Computed values

rev-vdW-DF2 predicts that HfH(NH2)Cp adsorbed on Hf/N-terminated HfN(100) has a shortest bond from adsorbate Hf to surface N of 2.19 Å, a shortest bond from adsorbate Hf to surface Hf of 3.14 Å, a shortest bond from adsorbate H to surface Hf of 2.01 Å, a shortest bond from adsorbate N to surface Hf of 2.28 Å, a longest Hf-C bond length within the adsorbate of 2.53 Å and a longest C-C bond length within the adsorbate of 1.44 Å.